DFT results

formula & symmetry & functional & electric field gradient (EFG) Vzz at chromium nuclei [×10²¹ V/m²] & chromium electric field gradient (EFG) asymmetry parameter & magnitude of the Cr quadrupole coupling constant [MHz] & Cr NQR frequency ν_NQR (highest line) [MHz] \\
\hline
V2Mo2Cr & Cmcm & r²SCAN & -0.27 & 0.01 & 0.983 & 0.492 \\